Simulation summary

Compound; Symmetry; System; Theory; Remark; Result
TiNbCu₂; Pmm2, No. 25; -; DFT (PBE); -; "mean density of states in a window of roughly ±0.2 eV centred on EF 0.736 states/eV per atom; avg. Fermi velocity vF 3.745 10⁵ m/s"
cubic ReO3; Pm-3m; +1% uniaxial strain along [001]; DFT (r2SCAN); doubtful; mean density of states in a window of roughly ±0.2 eV centred on EF 0.220 states/eV per atom
BaLaPd₄As₄; C2/m, No. 12; -; WC; -; mean density of states in a window of roughly ±0.2 eV centred on EF 0.389 states/eV per atom
W₃Re; Immm, No. 71; -; DFT (r2SCAN); -; "mean density of states in a window of roughly ±0.2 eV centred on EF 0.581 states/eV per atom; avg. Fermi velocity vF 6.477 10⁵ m/s"